Computed values

gaseous GaCl3(C2H4), name: trichloro(ethylene)gallium
functional: r2SCAN-D4//ωB97X-D3(BJ)
remark: not checked against measurements; DFT may falsely share the charge between the ion's pieces
adiabatic ionization potential (cation consists of loosely bound fragments): 9.69 eV

gaseous PF2Br, name: bromodifluorophosphine
functional: CCSD(T)//ωB97X-D3(BJ)
remark: not checked against measurements
AIE: 10.40 eV
adiabatic electron affinity (AEA): 0.88 eV
first VDE of the corresponding monoanion: 3.56 eV